{"formula": "HfAl", "case": "(11-20) film, about 8 Å thick, with Mn for the outermost Al", "xc": "PBE", "vacuum work function [eV]": 3.35}